pristine RuO₂(110) surface, etch step CF4(g) → CF3 (on 1 Ru) + F (on 1 Ru), where the CF3 is held only through its F, with no bond from its C to the surface (CF4 breaking its C-F bond), surface area of 1.18 nm² per cell; r²SCAN+rVV10 (remark: not checked against measurements; a far lower form of the product probably exists; r2SCAN+rVV10's magnetism here may be an artefact); transition-state energy relative to the final state, ETS − EFS 0.09 eV